Within PBE+D3(BJ), an isolated sheet of tetragonal CuSnO₂ [P4mm] (4 layers thick) (remark: doubtful) is found to have an electron work function of 5.03 eV.